formula	space group	case	method	remark	result
zinc and silicon co-doped zinc blende GaN, 8.33 at.% Zn and 8.33 at.% Si on the cation sublattice	-	zero stress, one Ga40Zn4Si4N48 special quasirandom structure (SQS)	HSE06 on r2SCAN+rVV10 geometries	not checked against measurements	valence-band-edge shift from the wurtzite phase, referenced to the anions 0.11 eV; CBM relative to wurtzite CBM (aligned at the anions) -0.13 eV
low-density a-InGaZnO4 (ρ = 4.75 g/cm³)	-	Zn atom (bonded to 4 O; 3.20 Å from the defect) at an O vacancy holding one H (charge -1; as H on metal; the missing O was bonded to 1 In and 3 Zn; nearest metals Zn at 1.7 Å, In at 2.0 Å, Zn at 2.3 Å, Zn at 3.1 Å and Zn at 3.2 Å)	r²SCAN	not checked against measurements; a learned potential made the glass; it may ionize in a larger cell; metals trap two of the electrons, and in HSE06 such forms are almost never as stable as charge +1; without the cell's charged background, about 0.2 eV higher per unit of positive charge; with the core hole its sign may differ	initial-state ΔBE(Zn 1s) vs. the Zn mean in the defect-free film -0.16 eV; initial-state chemical shift of the Zn 1s XPS binding energy from the same atom's defect-free value -0.14 eV
amorphous mixed oxide of indium, gallium and zinc in the atomic proportions 1:2:1	-	Ga atom (bonded to 4 O; 2.85 Å from the defect) at an O vacancy holding two H (charge +2; as one H on metal and a hydroxyl; the missing O was bonded to 1 In, 2 Ga and 1 Zn; nearest metals Zn at 1.8 Å, In at 2.0 Å, Ga at 2.4 Å, Ga at 2.8 Å and Ga at 3.2 Å)	LAK on r2SCAN geometries	such values missed their lab check; a learned potential made the glass; includes a lasting rearrangement of the glass	⁷¹Ga QCC (C_Q) 17.1 MHz
dissociation of aqueous [Ni(C6H4O2)(H2O)4] into H⁺ and [Ni(C6H4O2)(OH)(H2O)3]⁻	-	ligand, in any protonation state: catecholate	PBE0-D3(BJ)/SMD//B3LYP-D4 with no outer waters and a literature proton hydration energy	the same calculation in ωB97M-V/SMD missed its lab check; the method's mean absolute error on like measurements is 4.1 log units; a structure keeps a stray imaginary mode	−log₁₀ Ka (T = 25 °C) 16.0
amorphous SiO2 with 4.1×10¹⁴ OH/cm²	-	reaction MoF6 → MoF5* + F* at a full inhibitor layer of bis(dimethylamino)dimethylsilane (bound by SiMe2(NMe2)2 + H* → SiC4H12N* + C2H7N; 2.1 per nm²), slab cell with a surface area of 1.45 nm²	r2SCAN+rVV10	not checked against measurements; one patch of a glass that a learned potential made; the slab has a lower form	apparent activation energy relative to the separated reactants 1.01 eV; activation barrier from the adsorbed state 1.65 eV
gas-phase reaction HfCpCl3 + C6H5OH → Hf(OC6H5)CpCl2 + HCl	-	second reactant: a molecular model of a phenolic hydroxyl; surface modeled: an oxidised carbon mask, or a resist	PBE0-D3(BJ)//ωB97X-D3(BJ)	not checked against measurements	heat of reaction ΔH at 298 K 12.8 kJ/mol
CF3COOH adsorbed on fluorinated monoclinic HfO2(-111), with 18.3 F per nm²	-	coverage 0.76 per nm², intact	r2SCAN+rVV10	the surface is metastable, as it has a lower form; a bond of the surface opens	shortest adsorbate–surface O–Hf distance 2.24 angstrom; closest H···F hydrogen-bonding contact, adsorbate O-H as donor 1.54 angstrom; largest change in d(C–O) from the free to the adsorbed molecule -0.051 angstrom; largest change in d(O–H) from the free to the adsorbed molecule 0.037 angstrom; largest change in d(C–F) from the free to the adsorbed molecule -0.010 angstrom
gaseous CoOBr2	-	name: dibromooxocobalt	r2SCAN-D4//ωB97X-D3(BJ)	-	sextet energy relative to the quartet (without ZPE) 0.75 eV
HfSiO4	I41/amd	In on Hf's site	r2SCAN with HSE06 band edges + a polaron self-interaction correction	such peaks were too low in GaN; this method missed its lab check on levels	peak photon energy emitted if electron capture by the 0 charge state is radiative 5.02 eV
amorphous mixed oxide of indium, gallium and zinc in the atomic proportions 4:1:1	-	O atom (bonded to 1 In, 2 Ga and 1 Zn; 2.68 Å from the defect) at interstitial H (charge +1; as a hydroxyl; nearest metals Ga at 2.4 Å, In at 2.7 Å, In at 2.7 Å, Ga at 2.9 Å and Ga at 3.1 Å)	r²SCAN	not checked against measurements; a learned potential made the glass; without the cell's charged background, about 0.2 eV higher per unit of positive charge; with the core hole its sign may differ	initial-state ΔBE(O 1s) vs. the O mean in the defect-free film 0.06 eV; initial-state chemical shift of the O 1s XPS binding energy from the same atom's defect-free value 0.18 eV
Si(100) (2×1) reconstructed surface with every dimer atom capped by one H	-	reaction SiHCl3 → SiHCl2* + Cl* (opening one of the surface's Si-Si bonds), slab cell with a surface area of 1.18 nm²	rev-vdW-DF2//r2SCAN+rVV10	r2SCAN+rVV10 missed its lab check on barriers; a lower path may exist	activation barrier from the adsorbed state 2.27 eV; apparent activation energy relative to the separated reactants 1.97 eV
CaZnPb	P63/mmc	r²SCAN geometry	LAK	-	a-axis ρ₀λ figure of merit in the constant-mean-free-path approximation 92.2 ×10⁻¹⁶ Ω m²; c-axis ρ₀λ figure of merit in the constant-mean-free-path approximation 371 ×10⁻¹⁶ Ω m²; ratio λ/⟨σ⟩ of mean free path to direction-averaged conductivity (constant λ) 123 ×10⁻¹⁶ Ω m²
hexagonal gallium mononitride	-	vacancy-manganese pair (V_Ga–Mn_Ga), spin-polarized, total moment 3 μB at charge state -2 and 4 μB at charge state -3	HSE06 + one-dimensional multiphonon theory	such values missed their lab check badly, and real capture can be far faster	electron capture cross section by direct multiphonon emission at 300 K for the defect in charge state -2 7.3e-19 cm²; electron capture cross section by direct multiphonon emission at 150 K for the defect in charge state -2 1.1e-19 cm²; electron capture cross section by direct multiphonon emission at 450 K for the defect in charge state -2 1.7e-18 cm²; electron capture coefficient Cn at 300 K by direct multiphonon capture, initial charge state -2 1.9e-11 cm³/s; local Arrhenius activation energy of the electron-capture cross-section σn at about 300 K, trap charge -2 before capture 0.06 eV
amorphous mixed oxide of indium, gallium and zinc in the atomic proportions 2:1:2	-	O atom (bonded to 1 In, 1 Ga and 2 Zn at 1.87 to 2.26 Å), defect-free, melt-quenched sample 4	HSE06 on r2SCAN geometries	such values missed their lab check; a learned potential made the glass	C_Q (e²qQ/h) of ¹⁷O 2.21 MHz
wurtzite AlN co-doped with Sr (12.5% of cation sites) and Ti (12.5% of cation sites)	-	zero stress, single Al36Sr6Ti6N48 SQS, monodomain state	r2SCAN+rVV10	this method missed its lab check	piezoelectric coefficient d33 6.6 pm/V; piezoelectric coefficient d31 -2.7 pm/V; piezoelectric coefficient d15 -3.9 pm/V; effective piezoelectric coefficient d33,f of a clamped film along c 4.52 pm/V
amorphous Ta2O5 with 4.7×10¹⁴ OH/cm²	-	tricarbonyl(cycloheptatriene)molybdenum adsorbed, slab cell with a surface area of 1.27 nm²	r2SCAN+rVV10	one patch of a glass that a learned potential made; the slab has a lower form	shortest O–H distance between the molecule and the surface (O in the molecule, H in the surface) 1.95 angstrom; net QTAIM (Bader) charge of the adsorbed species 0.03 e
a shorted capacitor of polar (Pca21) Hf0.5Zr0.5O2 (111) between Ru(0001) electrodes	-	6 cation planes thick, ordered alloy, hcp Ru strained to fit the film, abrupt single-domain model, polarization counted from cubic fluorite, with Al in place of all the outermost cations and 1/2 O removed for each outermost cation at its top interface, polarized toward the top interface, at the interface that the polarization points toward	r2SCAN+rVV10	not checked against measurements	number of contacts from film O to electrode Ru, normalized by interface area 8.8 per nm²; shortest O(film)–Ru(electrode) distance 2.03 angstrom; ⟨d⟩ of O(film)–Ru(electrode) contacts 2.15 angstrom; number of contacts from film Al to electrode Ru, normalized by interface area 24.3 per nm²; shortest Al(film)–Ru(electrode) distance 2.58 angstrom; ⟨d⟩ of Al(film)–Ru(electrode) contacts 2.88 angstrom
NH2/NH-terminated amorphous Si3N4 (4.3 NH2/nm², 4.3 NH/nm²)	-	reaction [C4H7O2]* + Mo(CO)6 → [C4H7O2]Mo(CO)5* + CO at a full inhibitor layer of butanoic acid (bound by nPrCOOH + NH2* → C4H7O2* + NH3; 4.3 per nm²), surface cell area 1.16 nm², p = 10 Pa	transition-state theory on rev-vdW-DF2//r2SCAN+rVV10	not checked against measurements; its edge-sharing tetrahedra may be unusually reactive; one patch of a glass that a learned potential made; the slab has a lower form; with estimated vibrations	log10 of net reaction events per site per second at 150 °C, disregarding competing reactions -13.5; log10 of net reaction events per site per second at 250 °C, disregarding competing reactions -11.0; log10 of net reaction events per site per second at 350 °C, disregarding competing reactions -9.3
SiI4 on the silicon-terminated (021) surface of C49-phase TiSi2 (lattice parameters a < c < b)	-	-	detailed balance with unit sticking on optB88-vdW//rev-vdW-DF2	the same calculation in rev-vdW-DF2 missed its lab check on binding energies; some starts fell apart, so it may be short-lived	log10 of the desorption rate constant in s⁻¹ at 200 °C 9.5; log10 of the desorption rate constant in s⁻¹ at 300 °C 10.8; log10 of the desorption rate constant in s⁻¹ at 400 °C 11.6
GaF3 in its bulk form	R-3c	etch reaction GaF3(s) + 2 HNMe2(g) → GaF(NMe2)2(g) + 2 HF(g)	RPBE//r2SCAN+rVV10	only r2SCAN+rVV10 has a lab check's verdict	net reaction energy per atom removed 2.12 eV
clean Cu(111)	-	reaction C2H5* + H2O → C2H6 + OH* at a full inhibitor layer of iodoethane (bound by EtI → C2H5* + I*; 2.7 per nm²), surface cell area 1.48 nm², p = 10 Pa	transition-state theory on optB88-vdW//r2SCAN+rVV10	r2SCAN+rVV10 missed its lab check on layers' densities and losses	log10 of net reaction events per site per second at 150 °C, disregarding competing reactions -3.6; log10 of net reaction events per site per second at 250 °C, disregarding competing reactions -2.7; log10 of net reaction events per site per second at 350 °C, disregarding competing reactions -2.1; log10 of net reaction events per site per second at 450 °C, disregarding competing reactions -1.6
monoclinic P21/c phase of Hf0.5Zr0.5O2 with 6.25 cat.% Al, a compensating O-vacancy site fraction of 1.56% and an uncompensated one of 1.56%	-	zero stress, one Hf15Zr15Al2O62 special quasirandom structure (SQS)	r2SCAN+rVV10	-	unit-cell angle β 99.1 °; cell volume per cation 34.24 Å3
Si(001) 2×1 surface, H-terminated away from the reaction site, with one As atom immediately beneath the site	-	reaction Si2H6(g) → SiH3* + SiH3* (dissociative adsorption) at the two atoms of one dimer (bare Si and bare Si), lateral cell area of 2.36 nm²	r2SCAN+rVV10	not checked against measurements	adsorption energy prior to reaction, negative for binding -0.41 eV; reaction energy relative to the separated reactants -1.75 eV
elementary step CH2* + * → CH* + H* on Ir(211)	-	-	harmonic transition-state theory on r2SCAN+rVV10//rev-vdW-DF2	the same calculation in rev-vdW-DF2 missed its lab check on barriers	log₁₀ of the forward rate constant kf (s⁻¹) at 200 °C 8.5; log₁₀ of the forward rate constant kf (s⁻¹) at 300 °C 9.3; log₁₀ of the forward rate constant kf (s⁻¹) at 400 °C 9.8; common logarithm of the rate constant of the back reaction in s⁻¹ per site, at 300 °C and unit coverages 4.3
amorphous organosilica (SiCOH) with a quarter of its siloxane linkages replaced by Si-CH2-Si (represented by Si32C16O48H32)	-	reaction Si-C + H2O → Si-OH + H-C of one molecule with one Si-C bond, prior to cleavage of a single 1.86 Å Si–C bond chosen for a low-lying transition state, molecule next to it, target Si bearing 3 O and 1 C, departing C bearing 2 H and 2 Si at 110°, 110° and 112° to that bond	r2SCAN+rVV10	the glass is a bond-switching model	Bader charge on Si at the site of attack 3.14 e; Bader charge on the leaving C atom -1.56 e; AIM charge on the oxygen atom from the reactant molecule -1.24 e; Bader effective charge of the H atom that undergoes transfer 0.63 e
gas-phase ion-pair formation e⁻ + n-C3F7OCH3 → CH3OCF2CFCF3⁺ (rearranged) + F⁻ + e⁻	-	parent molecule: heptafluoropropyl methyl ether	B2GP-PLYP-D3(BJ)//ωB97X-D3(BJ)	not checked against measurements	thermodynamic threshold (T = 0 K) 9.11 eV
gas-phase dissociative electron attachment e⁻ + ZrCpBr → ZrCp⁻ + Br	-	-	B2GP-PLYP-D3(BJ)//ωB97X-D3(BJ)	not checked against measurements	thermodynamic threshold (T = 0 K) 4.47 eV
isolated neutral B–Se atom pair	-	lowest-energy state found, classical scattering from the repulsive branch, as a function of c.m. collision energy	scalar-relativistic ωB97M-V	not checked against measurements	momentum transfer cross-section σmt at a collision energy of 100 eV 2.24 Å²; momentum transfer cross-section σmt at a collision energy of 300 eV 1.19 Å²; momentum transfer cross-section σmt at a collision energy of 1000 eV 0.533 Å²; momentum transfer cross-section σmt at a collision energy of 3000 eV 0.213 Å²
MoP2 (molybdenum diphosphide)	Cmc21	crystal structure from r2SCAN, cell edges a, c, b in order of increasing length	LAK + Boltzmann transport with a constant mean free path	the same calculation in r2SCAN missed its lab check; a component's sign depends on the scattering that is assumed; so anisotropic that a polycrystal's value can lie far from the mean	295 K ordinary Hall coeff. (low field, B along a, − for electrons, + for holes) -15.0 ×10⁻¹⁰ m³/C; ordinary Hall coefficient for B ∥ b and ωcτ ≪ 1 at 295 K (RH < 0 for electrons) 8.66 ×10⁻¹⁰ m³/C; low-field ordinary Hall coefficient RH at 295 K for B ∥ c -21.6 ×10⁻¹⁰ m³/C; directionally averaged low-field Hall coefficient R0 at T = 295 K -9.34 ×10⁻¹⁰ m³/C
the gas-phase dissociation H3PO3 → HOPHO2 + H	-	parent molecule: phosphonic acid	ωB97M-V//ωB97X-D3(BJ)	not checked against measurements	dissociation energy at 0 K 4.90 eV
dissociative ionization of gaseous TiFCl into TiCl + F⁺ + 2 e⁻ by electron impact	-	-	r2SCAN-D4//ωB97X-D3(BJ)	not checked against measurements	thermodynamic threshold (T = 0 K) 23.92 eV
polar orthorhombic (Pca21) HfO2 with Sn on 6.25% of the cation sites	-	(001) film, εxx = εyy = -2%, single SQS cell (Hf30Sn2O64)	HSE06 on r2SCAN+rVV10 geometries	not checked against measurements	calculated band-gap energy (counting any defect levels) 5.73 eV